Calculated properties

Q: What does DFT-PBEsol give for La$_4$Os$_{12}$Ir$_3$As$_{49}$ (R$\bar{3}$, no. 148)?
A: The heat of formation is -0.4 eV atom⁻¹.

Task: estimate the DFT (r2SCAN) result for BaAuH (101) (P4/nmm, no. 129).
Answer: VBM depth below vacuum 3.8 eV